We ran optB88-vdW on a neutral Se-on-Mo antisite in MoCu3Se4 (space group P-43m) (32-atom cell) and found that its mean density of states in a window of roughly ±0.4 eV centred on EF is 0.647 states/eV per atom.
When a neutral Zn vacancy (next to 3 Pd, 4 Pt and 1 Zn) in Pt3Pd2Zn4 (space group P-3m1) (36-atom cell) is calculated with DFT (PBEsol), the mean density of states in a window of roughly ±0.4 eV centred on EF is 0.354 states/eV per atom.
When Cu2I3 (space group Cc) is calculated with DFT (PBEsol), the mean density of states in a window of roughly ±0.4 eV centred on EF is 0.778 states/eV per atom.
When Au substituting for Pt in Nb7Pt (space group R-3m) (1 in 4) is calculated with hybrid DFT (HSE06), the mean density of states in a window of roughly ±0.4 eV centred on EF is 0.615 states/eV per atom.
When a neutral Cu-on-Zr antisite in CuNi4Zr (space group F-43m) (supercell size: 24 atoms) is calculated with TM, the mean density of states in a window of roughly ±0.4 eV centred on EF is 0.924 states/eV per atom.
When Si-site Sn in LaRhScSi2 (space group I-4m2) (1/10 substitution) is calculated with DFT (r2SCAN), the mean density of states in a window of roughly ±0.4 eV centred on EF is 0.406 states/eV per atom.
We ran hybrid DFT (HSE06) on MoN4Ta2W (space group P2/m) and found that its mean density of states in a window of roughly ±0.4 eV centred on EF is 0.305 states/eV per atom.
We ran r2SCAN+D3(BJ)-ATM on Rh-site Pd (next to 6 Rh and 6 Ru) in PtRhRu3 (space group P3m1) (25% Pd substitution) and found that its mean density of states in a window of roughly ±0.4 eV centred on EF is 1.040 states/eV per atom.
When Hf-site Zr in C2HfN3Ti4 (space group I4mm) (1/5 substitution) is calculated with hybrid DFT (HSE06), the mean density of states in a window of roughly ±0.4 eV centred on EF is 0.238 states/eV per atom.
We ran BEEF-vdW on Ge2MnSe4 (space group R-3m) and found that its mean density of states in a window of roughly ±0.4 eV centred on EF is 0.379 states/eV per atom, its DOS spin polarization near EF is 45.12 % and its maximum site-projected spin moment is 3.485 μB.
We ran DFT (r2SCAN) on AgCsF3 (space group C2/m) and found that its mean density of states in a window of roughly ±0.4 eV centred on EF is 0.263 states/eV per atom.
We ran rev-vdW-DF2 on Cs2Lu2Bi2S (space group I4/mmm) and found that its mean density of states in a window of roughly ±0.4 eV centred on EF is 0.277 states/eV per atom.
When Al10MnRu5 (space group I4mm) is calculated with DFT (r2SCAN), the mean density of states in a window of roughly ±0.4 eV centred on EF is 0.303 states/eV per atom, the DOS spin polarization near EF is -24.82 % and the maximum site-projected spin moment is 3.052 μB.
We ran HSE03 on In-site Mg in AgAuIn (space group I4mm) (20% Mg substitution) and found that its mean density of states in a window of roughly ±0.4 eV centred on EF is 0.262 states/eV per atom.
We ran hybrid DFT (HSE06) on Zn-site Li in Al2Ni2Zn (space group P4/mbm) (12.5% Li substitution) and found that its mean density of states in a window of roughly ±0.4 eV centred on EF is 0.190 states/eV per atom.
We ran HSE06+D3(BJ) on a neutral Ti interstitial in Pt4Se5Te5Ti (space group P3m1) (supercell size: 45 atoms) and found that its mean density of states in a window of roughly ±0.4 eV centred on EF is 0.281 states/eV per atom, its DOS spin polarization near EF is 21.77 %, its net spin magnetisation per cell is 3.593 μB and its maximum site-projected spin moment is 1.321 μB.
We ran SCAN+rVV10 on Pt substituting for Pd in SrPdSi (space group P213) (1 in 16) and found that its mean density of states in a window of roughly ±0.4 eV centred on EF is 0.282 states/eV per atom.
When Ge substituting for Si (next to 4 Ni, 2 Rh and 4 Si) in RhNiSi2 (space group P4mm) (1 in 16) is calculated with SG4, the mean density of states in a window of roughly ±0.4 eV centred on EF is 0.392 states/eV per atom.
We ran hybrid DFT (HSE06) on Sc-site Mg in ScZn2 (space group P-62m) (1/9 substitution) and found that its mean density of states in a window of roughly ±0.4 eV centred on EF is 0.377 states/eV per atom.
We ran DFT (PBEsol) on Mn substituting for Hf (13-fold site) in Hf5Te4 (space group I4/m) (1 in 15) and found that its mean density of states in a window of roughly ±0.4 eV centred on EF is 0.603 states/eV per atom, its DOS spin polarization near EF is 3.92 %, its net spin magnetisation per cell is 2.689 μB and its maximum site-projected spin moment is 3.326 μB.
We ran HISS on Pd substituting for Si in YSi2 (space group P6/mmm) (1 in 16) and found that its mean density of states in a window of roughly ±0.4 eV centred on EF is 0.361 states/eV per atom.
We ran DFT (PBEsol) on a neutral Zr vacancy (8-fold site) in Sb3Zr5 (space group P63/mcm) (supercell size: 32 atoms) and found that its mean density of states in a window of roughly ±0.4 eV centred on EF is 0.837 states/eV per atom.
We ran r2SCAN+SOC on Zn substituting for Ga in Sr2Au3Ga (space group Pmm2) (1 in 4) and found that its mean density of states in a window of roughly ±0.4 eV centred on EF is 0.491 states/eV per atom.
When a neutral Fe-on-Co antisite in CsCl-type CoFe (supercell size: 32 atoms) is calculated with DFT (PBEsol), the mean density of states in a window of roughly ±0.4 eV centred on EF is 0.843 states/eV per atom, the DOS spin polarization near EF is -62.07 %, the net spin magnetisation per cell is 71.59 μB and the maximum site-projected spin moment is 2.701 μB.